Computed values

M-fergusonite LuNbO4; SCAN+rVV10; atomic volume: 11.7 Å³ per atom
NbPtCu in P-6m2; r2SCAN meta-GGA; electron-phonon resistivity at 300 K: 24.6 μΩ cm
1T-HfS2 in P-3m1, at 1 GPa; optB88-vdW; lowest zone-center optical phonon frequency (negative if imaginary): 139.4 1/cm
Nb2OSe3 in P3m1; rVV10; electronic density of states near the Fermi level (within about 0.2 eV): 1.007 states/eV per atom